Computed values

With HSE06, we obtain for a P vacancy near the interface of Al₂O₃ on InP(001) with In surface termination (d = 8.0 Å from interface 1 on the InP side, upper InP (001) face with cation termination contacting Al₂O₃, 4×In coordination) (remark: one site in one model; a metastable level; this method missed its lab check; includes rebonding) a position of the vertical +1 → 0 level above the top of the valence band of InP of 1.65 eV, a lattice relaxation energy following the vertical +1 → 0 transition of 0.53 eV, a position of the vertical 0 → +1 level above the top of the valence band of InP of 0.78 eV, a lattice relaxation energy following the vertical 0 → +1 transition of 0.34 eV and a mass-weighted displacement ΔQ between charge states +1 and 0 of 13.5 amu^½ Å.